DFT results

r²SCAN with half a core hole predicts that an O atom (neighbours Ga at 1.87 Å (which has 4 O), In at 2.07 Å (5 O), In at 2.24 Å (6 O); 1.81 Å from the defect) at an O vacancy (charge +2; the missing O was bonded to 2 In and 1 Ga; nearest metals Ga at 2.1 Å, In at 2.3 Å, In at 3.2 Å, In at 3.2 Å and Zn at 4.0 Å) in amorphous InGaZnO4 of low density (4.75 g/cm³) (1 eV broadening, energy scale calibrated to ZnO's measured peak) (remark: not checked against measurements; a learned potential made the glass; includes a lasting rearrangement of the glass) has an oxygen K-edge photoabsorption cross section at peak 1 of 3 of 1.08 Mb, an O K-edge XANES peak height (absolute cross section, 2nd of 3 peaks) of 1.16 Mb and an O K-edge absorption cross section at the 3rd of 3 peaks of 0.79 Mb.
r²SCAN with a full core hole gives an O atom (neighbours Ga at 1.79 Å (which has 4 O), In at 2.10 Å (6 O), In at 2.13 Å (6 O)) in amorphous In-Ga oxide (In:Ga = 2:1) (defect-free, quenched sample 3, 1 eV broadening, energy scale calibrated to ZnO's measured peak) (remark: not checked against measurements; a learned potential made the glass) an oxygen K-edge photoabsorption cross section at peak 1 of 3 of 0.87 Mb, an O K-edge XANES peak height (absolute cross section, 2nd of 3 peaks) of 1.03 Mb and an O K-edge absorption cross section at the 3rd of 3 peaks of 0.36 Mb.
r²SCAN with a full core hole gives an O atom (of a hydroxyl; neighbours Ga at 1.89 Å (which has 4 O), Zn at 2.15 Å (4 O), Zn at 2.15 Å (5 O); H at 0.977 Å; 0.98 Å from the defect) at interstitial H (charge +1; as a hydroxyl; nearest metals Ga at 2.3 Å, Zn at 2.6 Å, Zn at 2.6 Å, Ga at 3.1 Å and Zn at 3.1 Å) in amorphous gallium zinc oxide with an atomic Ga:Zn ratio of 2:1 (1 eV broadening applied, energy calibrant: measured ZnO peak) (remark: not checked against measurements; a learned potential made the glass) an oxygen K-edge photoabsorption cross section at peak 1 of 2 of 1.59 Mb and an O K-edge XANES peak height (absolute cross section, 2nd of 2 peaks) of 0.37 Mb.
r²SCAN with half a core hole gives an O atom (neighbours Ga at 1.88 Å (which has 4 O), In at 2.13 Å (6 O), In at 2.26 Å (6 O)) in a-InGaZnO (In:Ga:Zn = 3:2:1) (quenched sample no. 5, free of defects, convolved with a 1 eV broadening function, energies calibrated on the observed peak of ZnO) (remark: not checked against measurements; a learned potential made the glass) a σ_peak of the O K-edge absorption (single peak) of 1.20 Mb.
r²SCAN with half a core hole gives an O atom (neighbours Zn at 1.95 Å (which has 4 O), In at 2.10 Å (6 O), In at 2.12 Å (6 O), Zn at 2.34 Å (5 O)) in amorphous indium zinc oxide with an atomic In:Zn ratio of 1:1 (quenched sample no. 5, free of defects, convolved with a 1 eV broadening function, energies calibrated on the observed peak of ZnO) (remark: not checked against measurements; a learned potential made the glass) an oxygen K-edge photoabsorption cross section at peak 1 of 3 of 1.19 Mb, an O K-edge XANES peak height (absolute cross section, 2nd of 3 peaks) of 0.93 Mb and an O K-edge absorption cross section at the 3rd of 3 peaks of 0.95 Mb.
r²SCAN with a full core hole predicts that an O atom (neighbours Ga at 1.85 Å (which has 4 O), Ga at 1.86 Å (4 O), Ga at 2.04 Å (5 O)) in amorphous gallium zinc oxide with an atomic Ga:Zn ratio of 5:1 (quenched sample no. 7, free of defects, convolved with a 1 eV broadening function, energies calibrated on the observed peak of ZnO) (remark: not checked against measurements; a learned potential made the glass) has an oxygen K-edge photoabsorption cross section at peak 1 of 3 of 1.25 Mb, an O K-edge XANES peak height (absolute cross section, 2nd of 3 peaks) of 0.93 Mb and an O K-edge absorption cross section at the 3rd of 3 peaks of 0.47 Mb.
r²SCAN with a full core hole predicts that an O atom (neighbours Zn at 1.92 Å (which has 4 O), Zn at 1.97 Å (4 O), Zn at 2.01 Å (4 O), In at 2.29 Å (6 O)) in a-InGaZnO (In:Ga:Zn = 1:1:2) (quenched sample no. 6, free of defects, convolved with a 1 eV broadening function, energies calibrated on the observed peak of ZnO) (remark: not checked against measurements; a learned potential made the glass) has an oxygen K-edge photoabsorption cross section at peak 1 of 3 of 1.07 Mb, an O K-edge XANES peak height (absolute cross section, 2nd of 3 peaks) of 0.69 Mb and an O K-edge absorption cross section at the 3rd of 3 peaks of 0.50 Mb.
r²SCAN with a full core hole gives an O atom (neighbours Ga at 1.86 Å (which has 4 O), Ga at 1.87 Å (4 O), Ga at 2.13 Å (5 O)) in amorphous In-Ga oxide (In:Ga = 1:5) (defect-free, quenched sample 3, 1 eV broadening, energy scale calibrated to ZnO's measured peak) (remark: not checked against measurements; a learned potential made the glass) an oxygen K-edge photoabsorption cross section at peak 1 of 4 of 1.13 Mb, an O K-edge XANES peak height (absolute cross section, 2nd of 4 peaks) of 0.84 Mb, an O K-edge absorption cross section at the 3rd of 4 peaks of 0.75 Mb and a peak absorption cross section σ_peak at the oxygen K edge (4th peak out of 4) of 0.72 Mb.
r²SCAN with half a core hole gives an O atom (neighbours Ga at 1.83 Å (which has 4 O), Zn at 1.99 Å (4 O), Zn at 2.02 Å (4 O), Zn at 2.27 Å (5 O)) in amorphous gallium zinc oxide with an atomic Ga:Zn ratio of 1:5 (quenched sample no. 6, free of defects, convolved with a 1 eV broadening function, energies calibrated on the observed peak of ZnO) (remark: not checked against measurements; a learned potential made the glass) an oxygen K-edge photoabsorption cross section at peak 1 of 2 of 1.09 Mb and an O K-edge XANES peak height (absolute cross section, 2nd of 2 peaks) of 1.07 Mb.
r²SCAN with half a core hole predicts that an O atom (neighbours Ga at 1.85 Å (which has 4 O), Ga at 1.91 Å (3 O), Zn at 1.94 Å (4 O); 3.21 Å from the defect) at an O vacancy (charge 0; the missing O was bonded to 3 Ga; nearest metals Ga at 1.4 Å, Ga at 1.7 Å, Ga at 2.4 Å, Zn at 3.4 Å and Zn at 3.7 Å) in amorphous gallium zinc oxide with an atomic Ga:Zn ratio of 1:2 (1 eV broadening applied, energy calibrant: measured ZnO peak) (remark: not checked against measurements; a learned potential made the glass; includes a lasting rearrangement of the glass) has a σ_peak of the O K-edge absorption (single peak) of 1.20 Mb.
LAK with a full core hole on r²SCAN geometries predicts that an O atom (neighbours Zn at 1.92 Å (which has 4 O), Zn at 2.01 Å (4 O), Zn at 2.03 Å (4 O), Zn at 2.18 Å (5 O)) in amorphous indium zinc oxide with an atomic In:Zn ratio of 1:5 (quenched sample no. 5, free of defects, convolved with a 1 eV broadening function, energies calibrated on the observed peak of ZnO) (remark: not checked against measurements; a learned potential made the glass) has an oxygen K-edge photoabsorption cross section at peak 1 of 4 of 0.94 Mb, an O K-edge XANES peak height (absolute cross section, 2nd of 4 peaks) of 0.83 Mb, an O K-edge absorption cross section at the 3rd of 4 peaks of 0.49 Mb and a peak absorption cross section σ_peak at the oxygen K edge (4th peak out of 4) of 0.48 Mb.
r²SCAN with half a core hole predicts that an O atom (neighbours Ga at 1.86 Å (which has 4 O), In at 2.03 Å (4 O), Zn at 2.07 Å (4 O); 2.88 Å from the defect) at an O vacancy (charge +2; the missing O was bonded to 4 In; nearest metals In at 2.2 Å, In at 2.5 Å, In at 2.6 Å, In at 2.7 Å and In at 3.1 Å) in a-InGaZnO (In:Ga:Zn = 3:1:1) (1 eV broadening applied, energy calibrant: measured ZnO peak) (remark: not checked against measurements; a learned potential made the glass) has an oxygen K-edge photoabsorption cross section at peak 1 of 3 of 1.34 Mb, an O K-edge XANES peak height (absolute cross section, 2nd of 3 peaks) of 0.71 Mb and an O K-edge absorption cross section at the 3rd of 3 peaks of 0.62 Mb.
r²SCAN with half a core hole predicts that an O atom (neighbours Ga at 1.81 Å (which has 4 O), Ga at 1.94 Å (6 O), Ga at 1.98 Å (5 O)) in a-InGaZnO (In:Ga:Zn = 1:4:1) (quenched sample no. 1, free of defects, convolved with a 1 eV broadening function, energies calibrated on the observed peak of ZnO) (remark: not checked against measurements; a learned potential made the glass) has an oxygen K-edge photoabsorption cross section at peak 1 of 2 of 1.10 Mb and an O K-edge XANES peak height (absolute cross section, 2nd of 2 peaks) of 1.06 Mb.
r²SCAN with a full core hole gives an O atom (neighbours Ga at 1.88 Å (which has 4 O), Zn at 1.96 Å (4 O), In at 2.09 Å (4 O)) in a-InGaZnO (In:Ga:Zn = 2:1:1) (quenched sample no. 5, free of defects, convolved with a 1 eV broadening function, energies calibrated on the observed peak of ZnO) (remark: not checked against measurements; a learned potential made the glass) an oxygen K-edge photoabsorption cross section at peak 1 of 2 of 0.90 Mb and an O K-edge XANES peak height (absolute cross section, 2nd of 2 peaks) of 0.97 Mb.
r²SCAN with a full core hole gives an O atom (of a hydroxyl; neighbours Ga at 1.93 Å (which has 5 O), In at 2.25 Å (6 O); H at 0.971 Å; 0.97 Å from the defect) at interstitial H (charge +1; as a hydroxyl; nearest metals Ga at 2.3 Å, Ga at 2.6 Å, In at 2.7 Å, Zn at 3.2 Å and In at 3.2 Å) in amorphous In-Ga-Zn oxide (In:Ga:Zn = 4:1:1) (1 eV broadening, energy scale calibrated to ZnO's measured peak) (remark: not checked against measurements; a learned potential made the glass) an oxygen K-edge photoabsorption cross section at peak 1 of 3 of 1.78 Mb, an O K-edge XANES peak height (absolute cross section, 2nd of 3 peaks) of 0.73 Mb and an O K-edge absorption cross section at the 3rd of 3 peaks of 0.55 Mb.
r²SCAN with half a core hole predicts that an O atom (neighbours Ga at 1.82 Å (which has 4 O), In at 2.04 Å (6 O), In at 2.13 Å (5 O)) in amorphous In-Ga-Zn oxide (In:Ga:Zn = 2:3:1) (defect-free, quenched sample 4, 1 eV broadening, energy scale calibrated to ZnO's measured peak) (remark: not checked against measurements; a learned potential made the glass) has an oxygen K-edge photoabsorption cross section at peak 1 of 2 of 1.23 Mb and an O K-edge XANES peak height (absolute cross section, 2nd of 2 peaks) of 0.55 Mb.
r²SCAN with half a core hole gives an O atom (neighbours Ga at 1.75 Å (which has 3 O), In at 2.15 Å (5 O), In at 2.26 Å (7 O); 2.79 Å from the defect) at an O vacancy (charge +2; the missing O was bonded to 2 Ga; nearest metals Ga at 2.2 Å, Ga at 2.7 Å, Ga at 2.9 Å, In at 3.4 Å and In at 3.5 Å) in amorphous indium gallium oxide with an atomic In:Ga ratio of 1:2 (1 eV broadening applied, energy calibrant: measured ZnO peak) (remark: not checked against measurements; a learned potential made the glass) an oxygen K-edge photoabsorption cross section at peak 1 of 5 of 0.94 Mb, an O K-edge XANES peak height (absolute cross section, 2nd of 5 peaks) of 0.98 Mb, an O K-edge absorption cross section at the 3rd of 5 peaks of 0.64 Mb, a peak absorption cross section σ_peak at the oxygen K edge (4th peak out of 5) of 0.81 Mb and a peak absorption cross section σ_peak at the oxygen K edge (5th peak out of 5) of 0.48 Mb.
LAK with a full core hole on r²SCAN geometries predicts that an O atom (neighbours Ga at 1.80 Å (which has 4 O), Zn at 1.88 Å (4 O), Zn at 2.03 Å (4 O)) in amorphous gallium zinc oxide with an atomic Ga:Zn ratio of 1:1 (quenched sample no. 2, free of defects, convolved with a 1 eV broadening function, energies calibrated on the observed peak of ZnO) (remark: not checked against measurements; a learned potential made the glass) has an oxygen K-edge photoabsorption cross section at peak 1 of 3 of 0.81 Mb, an O K-edge XANES peak height (absolute cross section, 2nd of 3 peaks) of 1.13 Mb and an O K-edge absorption cross section at the 3rd of 3 peaks of 0.41 Mb.
r²SCAN with half a core hole gives an O atom (neighbours In at 2.12 Å (which has 6 O), In at 2.24 Å (6 O), In at 2.24 Å (6 O), Zn at 2.48 Å (5 O)) in a-InGaZnO (In:Ga:Zn = 5:1:3) (quenched sample no. 6, free of defects, convolved with a 1 eV broadening function, energies calibrated on the observed peak of ZnO) (remark: not checked against measurements; a learned potential made the glass) an oxygen K-edge photoabsorption cross section at peak 1 of 4 of 1.27 Mb, an O K-edge XANES peak height (absolute cross section, 2nd of 4 peaks) of 0.80 Mb, an O K-edge absorption cross section at the 3rd of 4 peaks of 0.80 Mb and a peak absorption cross section σ_peak at the oxygen K edge (4th peak out of 4) of 0.43 Mb.
r²SCAN with half a core hole predicts that an O atom (neighbours Ga at 1.83 Å (which has 4 O), Ga at 1.94 Å (5 O), Ga at 2.09 Å (5 O); 1.63 Å from the defect) at an O vacancy (charge +2; the missing O was bonded to 3 Ga; nearest metals Ga at 1.9 Å, Ga at 1.9 Å, Ga at 2.0 Å, Ga at 3.1 Å and Ga at 3.2 Å) in amorphous Ga₂O₃ (1 eV broadening applied, energy calibrant: measured ZnO peak) (remark: not checked against measurements; a learned potential made the glass) has an oxygen K-edge photoabsorption cross section at peak 1 of 2 of 1.56 Mb and an O K-edge XANES peak height (absolute cross section, 2nd of 2 peaks) of 0.53 Mb.